Computed values

At the ωB97M-V//ωB97X-D3(BJ) level, the gas-phase abstraction Ir(EtCp)(cod) + H → Ir(cyclo[C(CHCH3)CHCHCHCH])(cod) + H2 (cod: 1,5-cyclooctadiene) (remark: this method missed its lab check on activation energies) shows a doublet TS enthalpy relative to isolated reactants (T = 298 K) of 17.9 kJ/mol.
At the CCSD(T)//PBE0-D3(BJ) level, the gas-phase reaction SiCl3CH2CHCH2 → CH2CHCH2Cl + SiCl2 (remark: the same calculation in ωB97M-V missed its lab check on main-group barriers) shows an activation enthalpy at 298 K (one step) of 340.9 kJ/mol.
At the ωB97M(2)//PBE0-D3(BJ) level, the gas-phase reaction Ge(hfac)2 + H2O → Ge(OH)(hfac) + Hhfac (hfac: hexafluoroacetylacetonato) (remark: not checked against measurements; the saddle lies below the separated products; the reactants first form a complex; the barrier from the reactants' complex may be much higher) shows an enthalpy of activation at 298 K (one step, relative to separated reactants) of 1.6 kJ/mol.
According to CCSD(T)//PBE0-D3(BJ), the gas-phase reaction Se(NiPr2)2 → SeH(NiPr2) + iPrN=CMe2 (remark: not checked against measurements) has an enthalpy of activation at 298 K (one step) of 153.4 kJ/mol.
According to PW6B95-D3(BJ)//ωB97X-D3(BJ), the gas-phase silylation SiHCl3 + SiH4 → SiH3SiHCl2 + HCl (remark: not checked against measurements) has an enthalpy of activation at 298 K (singlet pathway, from separated reactants) of 238.9 kJ/mol.
At the PW6B95-D3(BJ)//ωB97X-D3(BJ) level, the gas-phase reaction Hf(CH3)2Cp2 + cyclo[NHSiH2NHSiH2] → Hf(cyclo[NSiH2NHSiH2])(CH3)2Cp + CpH (second reactant: a molecular model of a silazane ring of two Si; surface modeled: silicon nitride) (remark: not checked against measurements; a structure keeps a stray imaginary mode) shows an enthalpy of activation at 298 K (singlet pathway, from separated reactants) of 123.0 kJ/mol.
At the ωB97M(2)//PBE0-D3(BJ) level, the gas-phase reaction In(OiPr)3 + H2O → In(OH)(OiPr)2 + iPrOH (remark: not checked against measurements; the saddle lies below the separated products; the reactants first form a complex; the barrier from the reactants' complex may be much higher) shows an enthalpy of activation at 298 K (one step, relative to separated reactants) of -48.0 kJ/mol.
According to r²SCAN-D4//PBE0-D3(BJ), the gas-phase reaction SeH(iBu) → SeH2 + Me2C=CH2 (remark: not checked against measurements) has an enthalpy of activation at 298 K (one step) of 237.5 kJ/mol.
According to PBE0-D3(BJ), the gas-phase reaction CoBr2 + H2 → CoHBr + HBr (remark: not checked against measurements; the saddle lies below the separated products; oxidative addition wasn't searched) has an enthalpy of activation at 298 K (one step, relative to separated reactants) of 133.2 kJ/mol and an entropy change from separated reactants to the transition state of one step (298 K, 1 bar) of -78 J/(mol K).
According to ωB97M(2)//PBE0-D3(BJ), the gas-phase reaction B(NEt2)3 → BH(NEt2)2 + EtN=CHMe (remark: not checked against measurements) has an enthalpy of activation at 298 K (one step) of 282.9 kJ/mol.
At the ωB97M-V//PBE0-D3(BJ) level, the gas-phase reaction cyclo[CH(SiH3)CHCHCHCH] → cyclo[C(SiH2)CHCHCHCH] + H2 (remark: this method missed its lab check on main-group barriers) shows an activation enthalpy at 298 K (one step) of 311.4 kJ/mol.
At the PBE0-D3(BJ) level, the gas-phase reaction Si(nPr)Cl3 + H2O → SiCl3(OH) + C3H8 (remark: not checked against measurements; the barrier from the reactants' complex may be much higher) shows an enthalpy of activation at 298 K (one step, relative to separated reactants) of 178.8 kJ/mol and an entropy change from separated reactants to the transition state of one step (298 K, 1 bar) of -157 J/(mol K).
According to PW6B95-D3(BJ)//ωB97X-D3(BJ), the reaction of SiCl(CH$_{3}$)$_{3}$ with HCOOH to form SiCl(CH$_{3}$)$_{2}$(OCHO) and CH$_{4}$ in the gas phase (remark: the same calculation in ωB97M-V missed its lab check on activation energies) has an enthalpy of activation at 298 K (singlet pathway, from separated reactants) of 146.0 kJ/mol.
At the PBE0-D3(BJ)//ωB97X-D3(BJ) level, the gas-phase ligand exchange PtCl2(CO)2 + SiH(CH3)3 → PtHCl(CO)2 + SiCl(CH3)3 (remark: not checked against measurements; a far lower saddle may exist) shows an enthalpy of activation at 298 K (singlet pathway, from separated reactants) of 82.8 kJ/mol.
At the CCSD(T)//ωB97X-D3(BJ) level, the vapor-phase conversion of SiF$_{4}$ and SiH$_{3}$ into SiF$_{3}$ and SiH$_{3}$F by an abstraction mechanism (remark: the same calculation in ωB97M-V missed its lab check on activation energies) shows a doublet TS enthalpy relative to isolated reactants (T = 298 K) of 135.2 kJ/mol.
According to ωB97M-V//PBE0-D3(BJ), the gas-phase reaction Ti(N(CH3)2)4 → TiH(N(CH3)2)3 + CH3NCH2 (remark: this method missed its lab check on main-group barriers) has an activation enthalpy at 298 K (one step) of 196.8 kJ/mol.
According to ωB97M(2)//PBE0-D3(BJ), the gas-phase reaction CoHCl → Co + HCl (remark: not checked against measurements) has an enthalpy of activation at 298 K (one step) of 221.6 kJ/mol.
At the PW6B95-D3(BJ)//ωB97X-D3(BJ) level, the vapor-phase conversion of AlCl3 and Si2H6 into AlHCl2 and SiH3SiH2Cl by exchange of ligands (remark: not checked against measurements; the saddle lies below the separated products) shows an enthalpy of activation at 298 K (singlet pathway, from separated reactants) of 51.8 kJ/mol.
According to ωB97M-V//PBE0-D3(BJ), the gas-phase reaction TeH(iBu) → Te + isobutane (remark: not checked against measurements; the products need a change of spin) has an enthalpy of activation at 298 K (one step) of 160.0 kJ/mol, a single-step barrier height in Gibbs free energy at 298 K and 1 bar of 160 kJ/mol, a single-step barrier height in Gibbs free energy at 500 K and 1 bar of 161 kJ/mol and a single-step barrier height in Gibbs free energy at 700 K and 1 bar of 163 kJ/mol.
At the PBE0-D3(BJ)//ωB97M-V level, the gas-phase reaction Ti(NHMe)4 → TiH(NHMe)3 + HN=CH2 (remark: not checked against measurements; the saddle lies below the separated products) shows an enthalpy of activation at 298 K (one step) of 189.0 kJ/mol.
At the CCSD(T)//PBE0-D3(BJ) level, the gas-phase reaction AlHBr2 → AlBr + HBr (remark: the same calculation in ωB97M-V missed its lab check on main-group barriers) shows an activation enthalpy at 298 K (one step) of 271.4 kJ/mol.
At the CCSD(T)//PBE0-D3(BJ) level, the gas-phase reaction MoCl4 + NH3 → MoCl3(NH2) + HCl (remark: not checked against measurements; the barrier from the reactants' complex may be much higher) shows an enthalpy of activation at 298 K (one step, relative to separated reactants) of 50.6 kJ/mol.
According to RPBE//PBE0-D3(BJ), the gas-phase reaction Al(CH3)2Cp → Al(CH3) + cyclo[CH(CH3)CHCHCHCH] (remark: the same calculation in ωB97M-V missed its lab check on main-group barriers) has an activation enthalpy at 298 K (one step) of 282.8 kJ/mol.
At the ωB97M-V level, the gas-phase reaction In(NEt2)3 + H2S → In(NEt2)2(SH) + HNEt2 (remark: not checked against measurements; the reactants first form a complex; the barrier from the reactants' complex may be much higher) shows an enthalpy of activation at 298 K (one step, relative to separated reactants) of -28.5 kJ/mol, a Δ‡G (one step, 298 K, 1 bar, from separated reactants) of 26 kJ/mol, a Δ‡G (one step, 500 K, 1 bar, from separated reactants) of 63 kJ/mol, a Δ‡G (one step, 700 K, 1 bar, from separated reactants) of 98 kJ/mol and an entropy change from separated reactants to the transition state of one step (298 K, 1 bar) of -184 J/(mol K).
At the ωB97M-V//PBE0-D3(BJ) level, the gas-phase reaction SnMe(NMe2)3 + HF → SnF(NMe2)3 + CH4 (remark: not checked against measurements; the barrier from the reactants' complex may be much higher) shows an enthalpy of activation at 298 K (one step, relative to separated reactants) of 84.3 kJ/mol, a Δ‡G (one step, 298 K, 1 bar, from separated reactants) of 131 kJ/mol, a Δ‡G (one step, 500 K, 1 bar, from separated reactants) of 162 kJ/mol and a Δ‡G (one step, 700 K, 1 bar, from separated reactants) of 193 kJ/mol.
According to ωB97M(2)//PBE0-D3(BJ), the gas-phase reaction SiF3(NiPr2) → SiHF3 + iPrN=CMe2 (remark: not checked against measurements) has an enthalpy of activation at 298 K (one step) of 278.2 kJ/mol.
At the ωB97M-V level, the gas-phase reaction MoO2HF → MoO2 + HF (remark: not checked against measurements; the saddle lies below the separated products; the program warned about an electronic state; the products need a change of spin) shows an enthalpy of activation at 298 K (one step) of 279.6 kJ/mol, a single-step barrier height in Gibbs free energy at 298 K and 1 bar of 277 kJ/mol, a single-step barrier height in Gibbs free energy at 500 K and 1 bar of 276 kJ/mol, a single-step barrier height in Gibbs free energy at 700 K and 1 bar of 275 kJ/mol and a one-step entropy change on activation at 298 K and 1 bar of 8 J/(mol K).
At the PW6B95-D3(BJ)//ωB97X-D3(BJ) level, the gas-phase oxidative addition Rh(acac) + H2O → RhH(acac)(OH) (acac: acetylacetonate) (remark: the same calculation in ωB97M-V missed its lab check on activation energies; a ground state's spin is unsure) shows an enthalpy of activation at 298 K (singlet pathway, from separated reactants) of -3.8 kJ/mol.
At the ωB97M(2)//PBE0-D3(BJ) level, the gas-phase reaction Ti(OEt)4 + NH3 → Ti(NH2)(OEt)3 + EtOH (remark: not checked against measurements; the saddle lies below the separated products; the barrier from the reactants' complex may be much higher) shows an enthalpy of activation at 298 K (one step, relative to separated reactants) of 52.7 kJ/mol.
At the ωB97M(2)//PBE0-D3(BJ) level, the gas-phase reaction GaH2(NCO) → GaH + HNCO (remark: not checked against measurements) shows an enthalpy of activation at 298 K (one step) of 256.2 kJ/mol.
According to r²SCAN-D4//ωB97X-D3(BJ) (ωB97X-V for some structures), the gas-phase ligand exchange WOF4 + Zn(C2H5)2 → WO(C2H5)F3 + Zn(C2H5)F (remark: not checked against measurements; the saddle lies below the separated products) has an enthalpy of activation at 298 K (singlet pathway, from separated reactants) of 11.2 kJ/mol.
According to PBE0-D3(BJ)//ωB97X-D3(BJ), the gas-phase reaction Ru(dmpd)2 + Si(OH)4 → Ru(OSi(OH)3)(dmpd) + Hdmpd (second reactant: a molecular model of a silanol, in a model with no Si-H; surface modeled: silica; Hdmpd: 2,4-dimethyl-1,3-pentadiene, dmpd: 2,4-dimethylpentadienyl) (remark: not checked against measurements; the saddle lies below the separated products; part of the path wasn't followed, so the barrier may be higher) has an enthalpy of activation at 298 K (singlet pathway, from separated reactants) of 47.0 kJ/mol.